DFT results

| Compound | Symmetry | System | Functional | Remark | VBM depth below vacuum [eV] | measured |
|---|---|---|---|---|---|---|
| Ca2HfO4 | Pbam | (100) surface, 11.4 Å film | r²SCAN+SOC | - | 5.9 | - |
| TlHBr2 | - | (100) film, about 7 Å thick (on the ordered crystal's own axes), with Cl for the outermost Br | BEEF-vdW | - | 6.4 | - |
| Cd3Cl2O2(010) surface | P21/c, no. 14 | 10.1 Å film | DFT (r2SCAN) | - | 6.4 | - |
| Li2S(11-20) surface | P63/mmc, no. 194 | 9.7 Å film | LAK | - | 5.4 | - |
| Al2In3P3Sb2(010) surface | Cm, no. 8 | 8.4 Å film | hybrid DFT (HSE06) | - | 5.6 | - |
| H6Na2Pd(111) surface | Fm-3m, no. 225 | 16.7 Å film | r²SCAN-L | - | 5.8 | - |
| BaCrO4(110) surface | I41/amd, no. 141 | 11.1 Å film | HSE12 | - | 8.2 | - |
| Rb4SSe | P4/mmm | (101) surface, 9.0 Å film | MS0 | - | 3.0 | - |
| Sn3PtS8 | R-3m | sheet, 2 layers | r²SCAN+D3(BJ) | - | 6.7 | - |
| CLaO(010) surface | C2/m, no. 12 | 5.9 Å film | DFT (PBEsol) | - | 4.3 | - |
| RbGeSbBr6 | P312 | (11-20) surface, 10.8 Å film | PBEsol+D3(BJ) | - | 6.0 | - |
| Ce2N2Se | P-3m1 | (10-11) surface, 15.1 Å film | DFT (PBEsol) | - | 2.8 | - |
| KIBr2 | R-3m | (11-20) surface, 7.9 Å film | HISS | - | 6.9 | - |
| LaPSe(110) surface | Pnma, no. 62 | 10.3 Å film | HISS+SOC | - | 4.3 | - |
| monoclinic GeO2(001) surface | P21/c, no. 14 | 9.6 Å film | MS-B86bl | - | 7.6 | - |
| Cs2F6Pt(10-10) surface | P-3m1, no. 164 | 10.7 Å film | hybrid DFT (HSE06) | - | 6.9 | - |
| ClOPu(100) surface | P4/nmm, no. 129 | 3.9 Å film | hybrid DFT (HSE06) | - | 5.2 | - |
| SnS | P4/nmm | (001) surface, 23.0 Å film | HISS+SOC | - | 4.6 | SnS (Pnma): ionisation energy = 4.71 eV (single crystal, 300 K, XPS) |
| Hg2Se4TeZn3(010) surface | R3m, no. 160 | 8.4 Å film | DFT (r2SCAN) | - | 5.7 | - |
| CeCrS3(010) surface | Pnma, no. 62 | 3.7 Å film | DFT (PBEsol) | - | 4.9 | - |
| Ba2Zr3O8 | C2/m | (110) surface, 11.5 Å film | DFT (r2SCAN) | - | 5.2 | - |
| AgInMg2Se4(010) surface | Cm, no. 8 | 10.6 Å film | DFT (PBEsol) | - | 5.4 | - |
| AuBaScTe3(001) surface | P21/m, no. 11 | 9.6 Å film | DFT (LDA) | - | 5.0 | - |
| HgS3TeZn3(11-20) surface | P3m1, no. 156 | 8.0 Å film | EV93 | - | 5.2 | - |
| N3ScY2(010) surface | Immm, no. 71 | 7.1 Å film | DFT (PBEsol) | - | 3.3 | - |
| In2S3 | Cm, no. 8 | 2D slab, 1 layer | DFT (LDA) | doubtful | 6.8 | - |
| BaGeLi2O4(100) surface | I-42m, no. 121 | 5.4 Å film | hybrid DFT (HSE06) | - | 6.4 | - |
| TiGeO4 | C2/m | (110) surface, 7.0 Å film | DFT (r2SCAN) | - | 7.9 | - |
| BaCuSbSe3 | P21/m | (010) surface, 8.2 Å film | DFT (r2SCAN) | - | 4.2 | - |
| LuO3Y(11-20) surface | R3c, no. 161 | 11.4 Å film | DFT (PBEsol) | - | 5.6 | - |
| As2Ga4InSb3(11-20) surface | R3m, no. 160 | 8.5 Å film | rMS-RPBEl | - | 4.6 | - |
| Ba2O5RbTa(100) surface | Immm, no. 71 | 8.1 Å film | DFT (LDA) | - | 3.4 | - |